{"compound": "InTe", "system": "two-dimensional (2D) nanosheet, 180°-twisted bilayer, Te-on-Te stacking", "method": "PBE+D3", "electron affinity [eV]": 3.93}
{"compound": "MoTe2", "system": "two-dimensional (2D) nanosheet, 180°-twisted bilayer, Te-on-Mo stacking", "method": "LDA", "electron affinity [eV]": 4.05}
{"compound": "WSSe", "system": "two-dimensional (2D) nanosheet, bilayer, 0° twist, S at the hollow site", "method": "LDA", "remark": "doubtful", "electron affinity [eV]": 3.60}